Computed values

Formula & Symmetry & Theory & Result \\
\hline
orthorhombic Na2SbF5 & P2_12_12_1 & r²SCAN & elastic stiffness C11 43.2 GPa; elastic stiffness C12 18.0 GPa; elastic stiffness C13 8.4 GPa; elastic stiffness C22 39.4 GPa; elastic stiffness C23 12.2 GPa; elastic stiffness C33 30.7 GPa \\
orthorhombic AgInTeSe & I2_12_12_1 & r²SCAN+rVV10 and r²SCAN & elastic stiffness C44 17.3 GPa; elastic stiffness C55 17.6 GPa; elastic stiffness C66 19.7 GPa \\
CaCu2SnS4 & I-42m & r²SCAN & elastic stiffness C11 86.2 GPa; elastic stiffness C12 62.9 GPa; elastic stiffness C13 56.4 GPa; elastic stiffness C33 62.2 GPa; elastic stiffness C44 18.6 GPa; elastic stiffness C66 21.5 GPa \\
HfTa(PO4)3 & R3c & r²SCAN & elastic stiffness C11 223 GPa; elastic stiffness C12 112 GPa; elastic stiffness C13 92.2 GPa; elastic stiffness C33 81.9 GPa; elastic stiffness C44 58.3 GPa; elastic stiffness C14 -15.0 GPa \\
monoclinic ZnSnAsP & Cc & r²SCAN & elastic stiffness C44 51.8 GPa; elastic stiffness C55 51.8 GPa; elastic stiffness C66 26.1 GPa; elastic stiffness C15 0.0 GPa; elastic stiffness C25 0.2 GPa; elastic stiffness C35 0.2 GPa \\
monoclinic As2Te2O9 & Cc & r²SCAN & elastic stiffness C44 36.1 GPa; elastic stiffness C55 36.5 GPa; elastic stiffness C66 35.7 GPa; elastic stiffness C15 -15.9 GPa; elastic stiffness C25 -3.4 GPa; elastic stiffness C35 -2.8 GPa \\
monoclinic ZnH4C4O4 & C2 & r²SCAN & elastic stiffness C46 1.1 GPa \\
Cd2BeO3 & Cmc21 & r²SCAN & elastic stiffness C11 204 GPa; elastic stiffness C12 113 GPa; elastic stiffness C13 102 GPa; elastic stiffness C22 200 GPa; elastic stiffness C23 117 GPa; elastic stiffness C33 181 GPa \\
hexagonal K2TiF6 & P6_3mc & r²SCAN & elastic stiffness C11 48.7 GPa; elastic stiffness C12 18.3 GPa; elastic stiffness C13 18.0 GPa; elastic stiffness C33 42.6 GPa; elastic stiffness C44 13.9 GPa \\
orthorhombic NaGe2N3 & Cmc2_1 & r²SCAN & elastic stiffness C44 102 GPa; elastic stiffness C55 68.6 GPa; elastic stiffness C66 65.6 GPa \\
Bi2MoO6 & Pca21 & r²SCAN & elastic stiffness C11 116 GPa; elastic stiffness C12 40.7 GPa; elastic stiffness C13 -4.9 GPa; elastic stiffness C22 96.3 GPa; elastic stiffness C23 17.5 GPa; elastic stiffness C33 101 GPa \\
Ca2TaN3 & Cmc21 & r²SCAN & elastic stiffness C44 79.0 GPa; elastic stiffness C55 70.0 GPa; elastic stiffness C66 22.5 GPa \\
monoclinic ZnBeSe2 & Cm & r²SCAN & elastic stiffness C44 47.8 GPa; elastic stiffness C55 42.5 GPa; elastic stiffness C66 31.8 GPa; elastic stiffness C15 4.0 GPa; elastic stiffness C25 9.6 GPa; elastic stiffness C35 -14.4 GPa \\
orthorhombic Ca3Fe2N4 & Imm2 & r²SCAN and HSE06 & elastic stiffness C11 132 GPa; elastic stiffness C12 68.7 GPa; elastic stiffness C13 32.3 GPa; elastic stiffness C22 191 GPa; elastic stiffness C23 75.6 GPa; elastic stiffness C33 96.6 GPa \\
monoclinic SrCaMnGaO5 & C2 & r²SCAN+U and HSE06 & elastic stiffness C44 65.6 GPa; elastic stiffness C55 66.9 GPa; elastic stiffness C66 67.5 GPa; elastic stiffness C15 -14.1 GPa; elastic stiffness C25 4.9 GPa; elastic stiffness C35 10.1 GPa \\
monoclinic SrLaMnTaO6 & Pc & r²SCAN+U and HSE06 & elastic stiffness C11 246 GPa; elastic stiffness C12 108 GPa; elastic stiffness C13 115 GPa; elastic stiffness C22 214 GPa; elastic stiffness C23 107 GPa; elastic stiffness C33 227 GPa \\
low-temperature argyrodite Li6AsS5I & - & r²SCAN & elastic stiffness C44 15.1 GPa; elastic stiffness C55 14.4 GPa; elastic stiffness C66 15.7 GPa; elastic stiffness C15 1.9 GPa; elastic stiffness C25 0.2 GPa; elastic stiffness C35 0.3 GPa \\
Ga4GeS7 & Pc & r²SCAN & elastic stiffness C44 21.2 GPa; elastic stiffness C55 14.7 GPa; elastic stiffness C66 17.1 GPa; elastic stiffness C15 -1.2 GPa; elastic stiffness C25 -0.4 GPa; elastic stiffness C35 -3.5 GPa \\
SrLa2Te4 & I-42d & r²SCAN+rVV10 and r²SCAN & elastic stiffness C11 97.4 GPa; elastic stiffness C12 23.4 GPa; elastic stiffness C13 24.4 GPa; elastic stiffness C33 95.9 GPa; elastic stiffness C44 23.0 GPa; elastic stiffness C66 21.2 GPa \\
orthorhombic V3O5F & Pmn2_1 & r²SCAN+U and HSE06 & elastic stiffness C44 137 GPa; elastic stiffness C55 109 GPa; elastic stiffness C66 108 GPa \\
monoclinic RhGeS & P2_1 & r²SCAN & elastic stiffness C44 76.0 GPa; elastic stiffness C55 77.8 GPa; elastic stiffness C66 89.3 GPa; elastic stiffness C15 12.6 GPa; elastic stiffness C25 -17.2 GPa; elastic stiffness C35 -25.4 GPa \\
hexagonal GdInO3 & P6_3cm & GGA-PBEsol & elastic stiffness C11 216 GPa; elastic stiffness C12 113 GPa; elastic stiffness C13 113 GPa; elastic stiffness C33 252 GPa; elastic stiffness C44 63.5 GPa \\
wurtzstannite Cu2ZnSiSe4 & - & r²SCAN & elastic stiffness C11 112 GPa; elastic stiffness C12 53.2 GPa; elastic stiffness C13 40.5 GPa; elastic stiffness C22 112 GPa; elastic stiffness C23 41.7 GPa; elastic stiffness C33 144 GPa \\
orthorhombic Mg3Fe2O7 & Cmc2_1 & r²SCAN+U and HSE06 & elastic stiffness C44 63.7 GPa; elastic stiffness C55 70.5 GPa; elastic stiffness C66 80.5 GPa \\
defect chalcopyrite CdGa2Te4 & I-4 & r²SCAN+rVV10 and r²SCAN & elastic stiffness C16 0.2 GPa \\
monoclinic Cu2CdSiSeS3 & Cm & r²SCAN & elastic stiffness C44 40.3 GPa; elastic stiffness C55 39.2 GPa; elastic stiffness C66 18.7 GPa; elastic stiffness C15 -0.8 GPa; elastic stiffness C25 0.1 GPa; elastic stiffness C35 -0.3 GPa \\
monoclinic Cu2C5NH4SCl & Pc & r²SCAN & elastic stiffness C46 -4.8 GPa \\
rhombohedral Sc2CrVO6 & R3 & PBEsol+U & elastic stiffness C15 -7.2 GPa \\
tetragonal Be(H2PO2)2 & P4_12_12 & r²SCAN+rVV10 and r²SCAN & elastic stiffness C11 38.5 GPa; elastic stiffness C12 25.5 GPa; elastic stiffness C13 17.5 GPa; elastic stiffness C33 24.8 GPa; elastic stiffness C44 14.5 GPa; elastic stiffness C66 9.2 GPa \\
orthorhombic NH4BePO4 & Pna2_1 & r²SCAN & elastic stiffness C11 93.8 GPa; elastic stiffness C12 53.1 GPa; elastic stiffness C13 55.1 GPa; elastic stiffness C22 119 GPa; elastic stiffness C23 27.6 GPa; elastic stiffness C33 133 GPa \\
monoclinic SiPN3 & P2_1 & r²SCAN & elastic stiffness C11 257 GPa; elastic stiffness C12 30.2 GPa; elastic stiffness C13 77.1 GPa; elastic stiffness C22 371 GPa; elastic stiffness C23 52.6 GPa; elastic stiffness C33 406 GPa \\
rhombohedral BiNi2ScO6 & R3 & r²SCAN+U and HSE06 & elastic stiffness C15 0.0 GPa \\